Relaxed structures from a DFT study of interstitial Ru in Ga3AlAs4 (P-43m)

They can include metastable forms and reference structures, such as a clean host or a free molecule. Learned potentials proposed many of the starting structures, and made any amorphous part.

A periodic cell (Al6As24Ga18Ru, charge -2), relaxed in HSE06:
49
Lattice="-5.6712 -5.6712 5.6712 -5.6712 5.6712 5.6712 -5.6712 0 -11.3425" pbc="T T T"
Ga -8.457 0.044 -8.515
As -7.053 1.458 -7.09
Ga -8.56 -2.667 -5.665
Al -5.606 0.08 -5.663
Al -11.335 -5.628 -5.628
Al -11.314 0.045 -5.638
Ga -8.477 2.808 -5.645
As -7.084 -1.247 -4.277
As -9.916 1.456 -4.204
As -10.089 -4.268 -4.086
Ga -11.331 -2.715 -2.781
Ga -14.131 0.038 -2.848
Ga -8.464 0.074 -2.781
Ga -11.332 2.912 -2.81
Ga -2.881 -0.046 -2.734
As -4.382 -1.526 -1.531
As -12.594 1.334 -1.512
As -15.535 -1.361 -1.365
As -9.835 -1.408 -1.39
As -7.022 1.446 -1.346
As -9.895 4.231 -1.347
Ga -8.443 -2.817 0.047
Al -11.231 -0.017 0.031
Al -5.55 -0.03 -0.022
Ga -8.443 2.847 0.072
Ru -13.565 0.817 0.696
As -12.665 -1.51 1.398
As -7.034 -1.362 1.442
As -1.419 -1.401 1.405
As -9.818 1.394 1.446
As -4.228 1.452 1.433
As -9.862 -4.223 1.464
As -7.054 4.296 1.483
Ga -12.08 2.163 2.104
Ga -5.665 -2.824 2.835
Ga -11.282 -2.814 2.898
Ga -8.425 0.038 2.897
Ga -5.625 2.877 2.885
Ga -14.144 -0.028 2.967
As -7.065 -4.256 4.248
As -4.272 -1.35 4.213
As -9.868 -1.38 4.298
As -7.054 1.482 4.325
As -12.709 1.404 4.368
Ga -8.569 2.946 5.633
Ga -8.458 -2.84 5.676
Al -11.287 0.017 5.74
As -7.077 -1.39 7.073
As -9.883 1.458 7.106

A periodic cell (Al6As24Ga18Ru, charge +4), relaxed in HSE06:
49
Lattice="-5.6712 -5.6712 5.6712 -5.6712 5.6712 5.6712 -5.6712 0 -11.3425" pbc="T T T"
Ga -8.475 0.007 -8.531
As -7.089 1.408 -7.082
Ga -8.585 -2.698 -5.796
Al -5.66 0.031 -5.653
Ga -8.53 2.859 -5.716
Al -11.302 5.631 -5.686
As -9.867 -4.228 -4.271
As -7.089 -1.454 -4.25
As -9.924 1.421 -4.262
As -12.748 -1.413 -4.242
As -12.745 4.24 -4.244
Ga -11.334 -2.813 -2.824
Ga -8.521 0.023 -2.843
Ga -2.798 0.029 -2.848
Ga -11.342 2.819 -2.842
Ga -5.564 -2.692 -2.73
As -9.866 -1.45 -1.456
As -12.808 1.392 -1.355
As -7.081 1.416 -1.436
As -10.008 4.203 -1.362
As -4.16 -1.33 -1.335
Al -11.279 -0.079 -0.061
Ga -8.498 -2.838 -0.009
Al -5.701 0.012 0.018
Ga -8.502 2.844 -0.021
As -9.908 -4.248 1.415
As -12.754 -1.39 1.422
As -7.098 -1.424 1.409
Ru -12.766 1.403 1.424
As -9.988 1.448 1.435
As -4.253 1.418 1.419
As -7.098 4.26 1.4
Ga -5.698 -2.87 2.819
Ga -8.553 -0.053 2.846
Ga -5.701 2.813 2.8
Ga -11.3 -2.821 2.87
Ga -14.262 -0.123 2.912
As -4.35 -1.341 4.171
As -12.71 1.403 4.18
As -7.119 1.412 4.212
As -4.288 4.216 4.229
As -7.054 -4.262 4.287
As -9.894 -1.453 4.284
Ga -8.471 -2.862 5.693
Al -11.305 -0.049 5.658
Al -5.706 0.038 5.671
Ga -8.484 2.802 5.672
As -9.927 1.422 7.086
Ga -8.556 -0.06 8.5

A periodic cell (Al6As24Ga18Ru, charge -4), relaxed in HSE06:
49
Lattice="-5.6712 -5.6712 5.6712 -5.6712 5.6712 5.6712 -5.6712 0 -11.3425" pbc="T T T"
As -7.065 1.429 -7.153
Al -5.623 0.109 -5.678
Ga -8.505 2.673 -5.664
Ga -8.556 -2.683 -5.649
As -7.093 -1.198 -4.27
As -9.986 1.414 -4.204
As -10.153 -4.373 -4.035
Ga -11.315 -2.732 -2.802
Ga -2.866 -0.076 -2.758
Ga -8.485 0.109 -2.778
Ga -11.373 2.867 -2.8
As -4.388 -1.55 -1.573
As -12.654 1.304 -1.519
As -15.522 -1.416 -1.384
As -9.878 -1.361 -1.368
As -7.025 1.453 -1.362
As -9.913 4.232 -1.362
As -7.038 -4.229 -1.265
Al -5.557 -0.061 -0.061
Al -16.969 0.019 0.013
Ga -8.478 -2.793 0.052
Al -11.286 0.033 0.094
Ga -8.463 2.841 0.054
Ru -13.565 0.858 0.742
As -12.768 -1.56 1.324
As -7.032 -1.361 1.425
As -4.238 1.42 1.383
As -9.874 -4.226 1.458
As -9.806 1.416 1.48
As -7.046 4.266 1.462
Ga -12.095 2.181 2.108
Ga -11.341 -2.8 2.837
Ga -5.656 -2.82 2.816
Ga -2.781 0.009 2.763
Ga -8.418 0.01 2.891
Ga -5.598 2.86 2.854
Ga -14.112 -0.011 2.981
As -7.041 -4.285 4.216
As -4.268 -1.362 4.203
As -9.892 -1.392 4.27
As -7.056 1.475 4.287
Ga -8.457 -2.868 5.625
Ga -8.577 2.928 5.61
Al -11.293 -0.002 5.732
Al -5.683 0.018 5.672
As -7.096 -1.429 7.037
As -7.083 4.227 7.025
As -9.893 1.439 7.087
Ga -8.472 0.009 8.469

A periodic cell (Al6As24Ga18Ru, charge -3, net moment 1 μB), relaxed in HSE06:
49
Lattice="-5.6712 -5.6712 5.6712 -5.6712 5.6712 5.6712 -5.6712 0 -11.3425" pbc="T T T"
Ga -8.454 0.032 -8.537
As -7.055 1.451 -7.114
Al -5.612 0.101 -5.664
Al -11.321 -5.635 -5.635
Ga -8.545 -2.669 -5.643
Al -11.326 0.037 -5.644
Ga -8.483 2.754 -5.646
As -7.079 -1.214 -4.262
As -9.945 1.447 -4.197
As -10.111 -4.291 -4.078
Ga -14.132 0.026 -2.855
Ga -11.318 -2.717 -2.782
Ga -8.467 0.103 -2.775
Ga -11.35 2.897 -2.796
Ga -2.871 -0.052 -2.74
As -4.379 -1.529 -1.542
As -12.615 1.318 -1.513
As -15.525 -1.378 -1.365
As -9.846 -1.381 -1.372
As -9.898 4.24 -1.35
As -7.03 -4.246 -1.275
As -7.018 1.455 -1.344
Al -5.546 -0.037 -0.03
Ga -8.45 -2.806 0.057
Al -11.247 0.014 0.069
Ga -8.448 2.849 0.069
Ru -13.558 0.836 0.72
As -12.701 -1.534 1.368
As -7.023 -1.358 1.442
As -4.227 1.447 1.418
As -9.864 -4.219 1.467
As -9.802 1.412 1.474
As -7.047 4.287 1.482
Ga -12.084 2.17 2.109
Ga -5.651 -2.815 2.834
Ga -11.304 -2.806 2.877
Ga -8.412 0.03 2.901
Ga -5.609 2.88 2.88
Ga -14.127 -0.007 2.973
As -7.051 -4.263 4.236
As -4.261 -1.351 4.221
As -9.874 -1.378 4.292
As -7.047 1.484 4.315
Ga -8.567 2.944 5.629
Ga -8.453 -2.845 5.656
Al -11.286 0.014 5.747
As -7.08 -1.404 7.062
As -9.88 1.454 7.105
As -7.086 4.258 7.061

A periodic cell (Al6As24Ga18Ru, charge +3, net moment 1 μB), relaxed in HSE06:
49
Lattice="-5.6712 -5.6712 5.6712 -5.6712 5.6712 5.6712 -5.6712 0 -11.3425" pbc="T T T"
As -7.094 1.407 -7.099
Ga -8.628 -2.709 -5.803
Al -5.69 0.014 -5.668
Ga -8.554 2.833 -5.724
As -9.866 -4.268 -4.269
As -7.108 -1.474 -4.27
As -9.941 1.405 -4.27
As -4.256 1.405 -4.27
As -12.758 4.24 -4.249
Ga -8.531 0 -2.853
Ga -2.814 0.01 -2.852
Ga -11.35 -2.835 -2.844
Ga -5.557 -2.714 -2.759
Ga -11.357 2.815 -2.849
As -9.895 -1.456 -1.475
As -12.816 1.408 -1.369
As -7.106 1.406 -1.448
As -10.015 4.195 -1.36
As -4.191 -1.355 -1.35
Al -11.305 -0.099 -0.083
Ga -8.521 -2.848 -0.03
Al -5.704 0.01 0.004
Ga -8.51 2.828 -0.026
As -12.778 -1.4 1.407
As -7.118 -1.433 1.383
Ru -12.787 1.403 1.408
As -10.009 1.409 1.404
As -4.269 1.407 1.403
As -7.113 4.247 1.389
Ga -5.722 -2.875 2.796
Ga -11.315 -2.838 2.849
Ga -8.549 -0.065 2.833
Ga -2.836 0.005 2.806
Ga -5.707 2.805 2.795
Ga -14.265 -0.148 2.922
As -4.363 -1.356 4.161
As -12.738 1.403 4.171
As -7.135 1.404 4.204
As -4.296 4.211 4.22
As -7.068 -4.271 4.276
As -9.917 -1.46 4.262
Al -11.321 -0.053 5.645
Ga -8.499 -2.868 5.679
Al -5.726 0.019 5.662
Ga -8.49 2.801 5.676
Al -5.652 5.614 5.651
As -7.09 -1.428 7.084
As -9.941 1.406 7.072
Ga -8.565 -0.066 8.495

A periodic cell (Al6As24Ga18Ru, charge +2), relaxed in DD-RSH-CAM:
49
Lattice="-5.6712 -5.6712 5.6712 -5.6712 5.6712 5.6712 -5.6712 0 -11.3425" pbc="T T T"
As -7.093 1.405 -7.084
Ga -8.648 -2.743 -5.8
Al -5.698 -0.013 -5.665
Ga -8.545 2.84 -5.706
As -9.88 -4.274 -4.273
As -7.099 -1.502 -4.275
As -12.757 -1.427 -4.254
As -9.938 1.401 -4.266
As -4.271 1.402 -4.278
As -12.748 4.247 -4.251
Ga -8.517 -0.025 -2.865
Ga -2.815 0.017 -2.86
Ga -11.346 -2.855 -2.843
Ga -11.36 2.806 -2.836
Ga -5.556 -2.741 -2.743
As -9.901 -1.459 -1.47
As -7.106 1.404 -1.451
As -4.193 -1.345 -1.355
As -12.809 1.402 -1.371
As -10.003 4.196 -1.366
Al -11.295 -0.078 -0.092
Ga -8.52 -2.864 -0.039
Al -5.705 0.014 0
Ga -8.522 2.812 -0.021
As -12.768 -1.375 1.397
As -7.125 -1.427 1.376
Ru -12.765 1.399 1.395
As -10.001 1.401 1.406
As -4.272 1.41 1.4
As -7.111 4.247 1.38
Ga -5.717 -2.858 2.794
Ga -11.33 -2.831 2.836
Ga -8.554 -0.053 2.833
Ga -2.837 0.01 2.807
Ga -5.709 2.81 2.801
Ga -14.274 -0.12 2.917
As -4.356 -1.347 4.173
As -12.736 1.401 4.178
As -7.133 1.401 4.218
As -4.296 4.217 4.228
As -7.068 -4.27 4.266
As -9.927 -1.455 4.262
Al -11.33 -0.038 5.64
Ga -8.501 -2.862 5.674
Al -5.723 0.022 5.668
Ga -8.493 2.812 5.682
Al -5.652 5.632 5.651
As -9.945 1.4 7.071
Ga -8.559 -0.053 8.503

A periodic cell (Al6As24Ga18Ru, charge +1, net moment 1 μB), relaxed in DD-RSH-CAM:
49
Lattice="-5.6712 -5.6712 5.6712 -5.6712 5.6712 5.6712 -5.6712 0 -11.3425" pbc="T T T"
As -7.125 1.403 -7.061
Ga -8.67 -2.8 -5.731
Al -5.702 -0.027 -5.674
Ga -8.555 2.851 -5.676
As -10.027 -4.274 -4.261
As -7.096 -1.492 -4.27
As -4.271 1.404 -4.3
As -9.944 1.406 -4.243
Ga -8.511 -0.035 -2.859
Ga -2.829 0.01 -2.882
Ga -11.414 -2.844 -2.829
Ga -11.367 2.806 -2.806
As -9.927 -1.457 -1.47
As -7.071 1.401 -1.471
As -4.203 -1.372 -1.387
As -12.804 1.394 -1.36
As -9.969 4.201 -1.37
Ga -8.513 -2.864 -0.064
Al -11.264 -0.04 -0.048
Al -5.689 0.002 -0.015
Ga -8.457 2.819 -0.03
As -12.768 -1.372 1.395
As -7.098 -1.448 1.364
Ru -12.769 1.396 1.398
As -9.866 1.393 1.385
As -4.272 1.404 1.401
As -7.073 4.266 1.375
Ga -5.704 -2.861 2.799
Ga -11.323 -2.819 2.809
Ga -8.484 -0.041 2.822
Ga -2.848 0.001 2.823
Ga -5.696 2.819 2.81
Ga -14.316 -0.066 2.863
Ga -11.2 2.874 2.863
As -7.102 -4.265 4.24
As -9.908 -1.435 4.236
As -4.339 -1.374 4.205
As -12.739 1.401 4.169
As -7.097 1.403 4.244
As -4.311 4.236 4.255
Al -11.326 -0.021 5.613
Ga -8.513 -2.852 5.669
Al -5.707 0.012 5.688
Ga -8.505 2.805 5.678
Al -5.729 5.635 5.657
As -7.122 -1.407 7.093
As -9.947 1.393 7.071
As -7.105 4.222 7.104
Ga -8.564 -0.03 8.527

A periodic cell (Al6As24Ga18Ru, net moment 2 μB), relaxed in DD-RSH-CAM:
49
Lattice="-5.6712 -5.6712 5.6712 -5.6712 5.6712 5.6712 -5.6712 0 -11.3425" pbc="T T T"
As -7.085 1.42 -7.097
Ga -8.559 -2.783 -5.727
Al -5.675 0.02 -5.671
Ga -8.513 2.825 -5.677
As -9.953 -4.264 -4.264
As -7.082 -1.38 -4.263
As -9.936 1.415 -4.257
Ga -2.818 0.009 -2.855
Ga -11.346 -2.834 -2.846
Ga -5.617 -2.782 -2.787
Ga -8.505 0.011 -2.838
Ga -11.351 2.832 -2.842
Ga -5.665 2.826 -2.833
As -9.907 -1.433 -1.44
As -4.22 -1.379 -1.387
As -12.756 1.403 -1.433
As -7.083 1.415 -1.408
As -9.957 4.229 -1.382
Ga -8.5 -2.837 -0.005
Al -11.306 -0.036 -0.035
Al -5.679 0.008 0.01
Ga -8.496 2.832 0.008
As -9.92 -4.252 1.409
As -12.749 -1.441 1.405
As -7.085 -1.415 1.414
Ru -12.753 1.411 1.409
As -9.908 1.404 1.413
As -4.255 1.416 1.412
As -7.071 4.252 1.413
Ga -5.679 -2.845 2.819
Ga -8.508 -0.011 2.843
Ga -2.824 0.007 2.821
Ga -5.672 2.828 2.837
Ga -14.226 -0.059 2.88
As -4.291 -1.379 4.225
As -7.08 -4.26 4.252
As -9.928 -1.422 4.256
As -12.75 1.405 4.277
As -7.088 1.412 4.258
As -4.257 4.247 4.255
Ga -8.504 -2.842 5.664
Al -11.333 -0.009 5.667
Al -5.687 0.009 5.684
Ga -8.499 2.823 5.682
Al -5.668 5.663 5.659
As -7.094 -1.419 7.081
As -9.929 1.405 7.084
As -7.083 4.257 7.077
Ga -8.516 -0.012 8.507

A periodic cell (Al6As24Ga18Ru, charge -1, net moment 1 μB), relaxed in DD-RSH-CAM with forces of up to 0.18 eV/Å left:
49
Lattice="-5.6712 -5.6712 5.6712 -5.6712 5.6712 5.6712 -5.6712 0 -11.3425" pbc="T T T"
As -7.119 1.331 -7.161
Ga -8.463 -2.845 -5.694
Al -5.691 -0.017 -5.689
Ga -8.48 2.778 -5.712
As -9.864 -4.266 -4.266
As -7.054 -1.452 -4.255
As -9.891 1.343 -4.296
As -4.275 1.364 -4.257
As -12.512 4.206 -4.242
Ga -11.35 -2.889 -2.863
Ga -8.513 -0.068 -2.864
Ga -5.67 2.816 -2.853
Ga -2.876 -0.068 -2.809
Ga -11.2 2.772 -2.804
As -15.544 -1.45 -1.451
As -7.158 1.434 -1.468
As -9.947 -1.465 -1.433
As -4.302 -1.431 -1.377
As -12.721 1.397 -1.442
As -9.884 4.247 -1.369
Al -5.806 0.029 -0.069
Ga -8.53 -2.87 0.012
Al -16.9 -0.021 -0.017
Al -11.338 -0.028 -0.019
Ga -8.507 2.816 0.048
Ru -4.565 -1.519 1.313
As -12.751 -1.448 1.386
As -7.163 -1.418 1.414
As -9.955 1.385 1.425
As -4.31 1.355 1.389
As -7.084 4.226 1.447
Ga -2.819 -0.164 2.701
Ga -14.157 -0.036 2.833
Ga -5.787 -2.94 2.92
Ga -8.541 -0.021 2.859
Ga -11.337 2.805 2.871
Ga -5.667 2.786 2.851
As -4.259 -1.473 4.247
As -7.133 -4.354 4.325
As -9.953 -1.448 4.273
As -12.759 1.38 4.275
As -7.124 1.411 4.283
Al -5.673 -0.034 5.629
Ga -8.544 -2.878 5.699
Al -11.351 -0.035 5.693
Ga -8.426 2.886 5.774
As -7.072 -1.447 7.06
As -9.958 1.377 7.096
Ga -8.479 -0.007 8.466

A periodic cell (Al6As24Ga18Ru, charge -2), relaxed in DD-RSH-CAM with forces of up to 0.11 eV/Å left:
49
Lattice="-5.6712 -5.6712 5.6712 -5.6712 5.6712 5.6712 -5.6712 0 -11.3425" pbc="T T T"
Ga -8.459 0.042 -8.511
As -7.049 1.457 -7.087
Ga -8.55 -2.673 -5.661
Al -5.604 0.082 -5.664
Al -11.333 -5.626 -5.629
Al -11.311 0.045 -5.636
Ga -8.476 2.812 -5.642
As -7.074 -1.244 -4.275
As -9.919 1.456 -4.205
As -10.073 -4.268 -4.096
Ga -11.326 -2.72 -2.786
Ga -14.129 0.041 -2.843
Ga -8.464 0.074 -2.779
Ga -11.337 2.919 -2.815
Ga -2.892 -0.054 -2.733
As -4.409 -1.542 -1.548
As -12.595 1.347 -1.502
As -15.537 -1.359 -1.364
As -9.84 -1.406 -1.387
As -7.02 1.443 -1.341
As -9.898 4.236 -1.347
Ga -8.441 -2.814 0.048
Al -11.23 -0.012 0.033
Al -5.55 -0.037 -0.029
Ga -8.445 2.851 0.071
Ru -13.563 0.8 0.686
As -12.664 -1.5 1.406
As -7.031 -1.357 1.441
As -1.423 -1.394 1.395
As -9.818 1.396 1.449
As -4.231 1.443 1.427
As -9.864 -4.224 1.461
As -7.052 4.3 1.481
Ga -12.086 2.155 2.097
Ga -5.668 -2.828 2.836
Ga -11.282 -2.815 2.9
Ga -8.424 0.039 2.902
Ga -5.625 2.875 2.882
Ga -14.138 -0.022 2.969
As -4.275 -1.354 4.22
As -7.069 -4.265 4.25
As -9.87 -1.378 4.303
As -7.05 1.481 4.331
As -12.697 1.409 4.374
Ga -8.578 2.948 5.624
Ga -8.458 -2.841 5.679
Al -11.284 0.016 5.743
As -7.073 -1.386 7.072
As -9.882 1.457 7.106

A periodic cell (Al6As24Ga18Ru, charge +4), relaxed in DD-RSH-CAM:
49
Lattice="-5.6712 -5.6712 5.6712 -5.6712 5.6712 5.6712 -5.6712 0 -11.3425" pbc="T T T"
Ga -8.469 0.01 -8.529
As -7.086 1.41 -7.073
Ga -8.59 -2.697 -5.798
Ga -8.525 2.864 -5.706
Al -11.297 5.636 -5.683
Al -5.664 0.026 -5.648
As -9.863 -4.235 -4.279
As -7.085 -1.46 -4.253
As -9.927 1.418 -4.261
As -12.744 -1.414 -4.239
As -12.739 4.241 -4.246
Ga -2.8 0.033 -2.851
Ga -11.325 -2.825 -2.828
Ga -8.517 0.018 -2.847
Ga -11.345 2.814 -2.834
Ga -5.559 -2.69 -2.727
As -9.867 -1.453 -1.456
As -7.078 1.418 -1.437
As -10.012 4.201 -1.354
As -4.157 -1.318 -1.327
As -12.808 1.387 -1.347
Al -11.271 -0.075 -0.065
Ga -8.496 -2.847 -0.015
Al -5.707 0.015 0.016
Ga -8.51 2.834 -0.016
As -9.914 -4.248 1.41
As -12.75 -1.375 1.416
As -7.101 -1.421 1.403
Ru -12.76 1.402 1.42
As -9.992 1.44 1.438
As -4.257 1.418 1.418
As -7.098 4.262 1.392
Ga -5.698 -2.868 2.817
Ga -8.557 -0.051 2.844
Ga -5.705 2.814 2.801
Ga -11.306 -2.814 2.862
Ga -14.268 -0.12 2.915
As -4.359 -1.331 4.17
As -12.705 1.402 4.174
As -7.12 1.407 4.218
As -4.293 4.216 4.233
As -7.05 -4.268 4.287
As -9.896 -1.451 4.289
Ga -8.467 -2.863 5.69
Al -11.312 -0.044 5.651
Al -5.705 0.042 5.674
Ga -8.487 2.802 5.673
As -9.932 1.415 7.084
Ga -8.552 -0.056 8.505

A periodic cell (Al6As24Ga18Ru, charge -4), relaxed in DD-RSH-CAM with forces of up to 0.10 eV/Å left:
49
Lattice="-5.6712 -5.6712 5.6712 -5.6712 5.6712 5.6712 -5.6712 0 -11.3425" pbc="T T T"
As -7.061 1.429 -7.146
Al -5.62 0.11 -5.677
Ga -8.503 2.68 -5.659
Ga -8.552 -2.686 -5.647
As -7.086 -1.2 -4.272
As -9.986 1.414 -4.205
As -10.13 -4.365 -4.05
Ga -14.143 0.013 -2.864
Ga -11.315 -2.735 -2.807
Ga -2.874 -0.087 -2.755
Ga -8.484 0.106 -2.776
Ga -11.373 2.874 -2.805
As -4.416 -1.565 -1.591
As -12.654 1.322 -1.507
As -15.525 -1.415 -1.381
As -9.883 -1.362 -1.37
As -7.022 1.448 -1.354
As -9.917 4.239 -1.362
As -7.023 -4.228 -1.265
Al -5.554 -0.071 -0.063
Ga -8.479 -2.792 0.047
Al -16.973 0.02 0.011
Al -11.283 0.034 0.091
Ga -8.467 2.844 0.052
Ru -13.558 0.848 0.733
As -12.762 -1.546 1.337
As -7.032 -1.359 1.42
As -4.241 1.414 1.38
As -9.874 -4.229 1.457
As -9.809 1.413 1.482
As -7.048 4.269 1.458
Ga -12.096 2.179 2.104
Ga -11.34 -2.803 2.841
Ga -5.661 -2.823 2.816
Ga -2.783 0.009 2.768
Ga -8.416 0.005 2.898
Ga -5.601 2.86 2.852
Ga -14.105 -0.009 2.982
As -7.047 -4.291 4.219
As -4.273 -1.364 4.206
As -9.896 -1.394 4.275
As -7.054 1.476 4.293
Ga -8.457 -2.866 5.631
Ga -8.588 2.933 5.601
Al -11.288 -0.006 5.735
Al -5.681 0.02 5.672
As -7.093 -1.422 7.039
As -7.088 4.234 7.018
As -9.891 1.437 7.087

A periodic cell (Al6As24Ga18Ru, charge -3, net moment 1 μB), relaxed in DD-RSH-CAM:
49
Lattice="-5.6712 -5.6712 5.6712 -5.6712 5.6712 5.6712 -5.6712 0 -11.3425" pbc="T T T"
Ga -8.458 0.031 -8.531
As -7.051 1.451 -7.109
Al -5.609 0.103 -5.665
Al -11.324 -5.634 -5.637
Ga -8.537 -2.673 -5.641
Al -11.324 0.037 -5.644
Ga -8.48 2.76 -5.641
As -7.07 -1.213 -4.261
As -9.946 1.447 -4.197
As -10.093 -4.288 -4.091
Ga -11.316 -2.722 -2.787
Ga -14.13 0.029 -2.85
Ga -8.467 0.102 -2.773
Ga -11.351 2.905 -2.802
Ga -2.88 -0.061 -2.738
As -4.406 -1.543 -1.559
As -12.616 1.335 -1.504
As -15.527 -1.375 -1.362
As -9.85 -1.381 -1.373
As -9.902 4.245 -1.35
As -7.016 -4.244 -1.272
As -7.015 1.45 -1.336
Al -5.543 -0.044 -0.032
Ga -8.451 -2.805 0.054
Al -11.245 0.017 0.068
Ga -8.452 2.85 0.068
Ru -13.556 0.821 0.709
As -12.695 -1.524 1.381
As -7.022 -1.355 1.439
As -1.42 -1.406 1.382
As -4.229 1.441 1.415
As -9.864 -4.222 1.463
As -9.803 1.411 1.477
As -7.048 4.291 1.479
Ga -12.088 2.166 2.104
Ga -5.655 -2.817 2.834
Ga -11.302 -2.812 2.881
Ga -8.41 0.028 2.906
Ga -5.61 2.881 2.878
Ga -14.12 -0.003 2.974
As -7.056 -4.27 4.239
As -4.266 -1.354 4.226
As -9.878 -1.377 4.296
As -7.044 1.485 4.321
Ga -8.578 2.949 5.62
Ga -8.453 -2.841 5.659
Al -11.282 0.011 5.751
As -7.075 -1.398 7.062
As -9.879 1.452 7.104

A periodic cell (Al6As24Ga18Ru, charge +3, net moment 1 μB), relaxed in DD-RSH-CAM with forces of up to 0.13 eV/Å left:
49
Lattice="-5.6712 -5.6712 5.6712 -5.6712 5.6712 5.6712 -5.6712 0 -11.3425" pbc="T T T"
As -7.09 1.405 -7.093
Ga -8.636 -2.701 -5.812
Al -5.694 0.012 -5.663
Ga -8.553 2.834 -5.721
Al -11.318 5.616 -5.688
As -9.856 -4.271 -4.271
As -7.107 -1.481 -4.273
As -9.942 1.402 -4.272
As -4.26 1.403 -4.272
As -12.752 4.245 -4.248
Ga -8.527 -0.003 -2.858
Ga -11.347 -2.842 -2.847
Ga -5.549 -2.708 -2.752
Ga -2.811 0.014 -2.85
Ga -11.359 2.81 -2.846
As -9.892 -1.46 -1.478
As -12.816 1.404 -1.36
As -7.105 1.403 -1.447
As -10.026 4.192 -1.35
As -4.188 -1.345 -1.341
Al -11.298 -0.106 -0.09
Ga -8.519 -2.855 -0.033
Al -5.705 0.013 0.004
Ga -8.512 2.824 -0.024
As -12.774 -1.393 1.403
As -7.119 -1.43 1.376
Ru -12.784 1.4 1.403
As -10.018 1.405 1.401
As -4.273 1.408 1.401
As -7.113 4.252 1.384
Ga -5.725 -2.874 2.793
Ga -11.317 -2.836 2.848
Ga -8.552 -0.066 2.832
Ga -2.835 0.009 2.805
Ga -5.708 2.808 2.795
Ga -14.27 -0.159 2.93
As -4.374 -1.345 4.156
As -12.735 1.4 4.163
As -7.136 1.402 4.204
As -4.298 4.213 4.223
As -7.061 -4.273 4.283
As -9.921 -1.458 4.265
Al -11.323 -0.051 5.642
Ga -8.498 -2.867 5.68
Al -5.729 0.024 5.663
Ga -8.487 2.803 5.679
As -7.084 -1.425 7.084
As -9.944 1.403 7.068
Ga -8.565 -0.066 8.495
